r2SCAN+rVV10 predicts that a neutral C atom on Si's site in clean Si(001)-2×1 terminated by a monolayer of Ge (2.36 nm² supercell) has a mean distance from C in the second atomic layer to its bonded host neighbours of 2.02 Å, a mean length of the C atom's bonds to the host (in the third atomic layer (between the dimer rows)) of 2.00 Å, a mean length of the C atom's bonds to the host (in the third atomic layer (under a dimer row)) of 1.96 Å, a mean length of the C atom's bonds to the host (in the fourth atomic layer (between the dimer rows)) of 2.01 Å, a mean length of the C atom's bonds to the host (in the fourth atomic layer (under a dimer row)) of 1.98 Å and a mean C-host bond distance (C in the 6th atomic layer) of 2.01 Å.

r2SCAN+rVV10 gives a neutral C atom on Si's site in clean Si(001)-2×1, strained by −3.0% in its plane (cell area 2.22 nm²) a mean length of the C atom's bonds to the host (in the ninth atomic layer) of 1.98 Å.

r2SCAN+rVV10 gives the reaction C (adatom) + Ge (top layer) → C (top layer) + Ge (adatom) (incorporation of an adatom) on clean Ge(001)-(2×1) (2.56 nm² supercell) a d<sub>avg</sub>(C–host) for the C adatom's bonds of 1.85 Å.

r2SCAN+rVV10 gives a neutral C atom on P's site in H-terminated GaP(001)-(2×2) (1.18 nm² periodic cell with one H atom on every dimer) a mean length of the C atom's bonds to the host (in the top atomic layer (a covered site)) of 2.00 Å, a mean length of the C atom's bonds to the host (in the top atomic layer (a threefold site next to one anion)) of 1.94 Å, a mean C–host bond distance with C in the 3rd atomic layer of 2.00 Å, a mean length of the C atom's bonds to the host (in the fifth atomic layer) of 2.02 Å, a mean length of the C atom's bonds to the host (in the seventh atomic layer) of 2.01 Å and a mean length of the C atom's bonds to the host (in the ninth atomic layer) of 2.02 Å.

r2SCAN+rVV10 predicts that a neutral C atom on N's site in bare GaN(10-10) with an in-plane strain of +3.0% (1.40 nm² supercell) has an average bond length between C in the outermost atomic layer and its host neighbors of 1.94 Å, a mean distance from C in the second atomic layer to its bonded host neighbours of 1.96 Å, a mean C–host bond distance with C in the 3rd atomic layer of 2.01 Å, a mean length of the C atom's bonds to the host (in the fourth atomic layer) of 1.96 Å and a mean C-host bond distance (C in the 6th atomic layer) of 2.00 Å.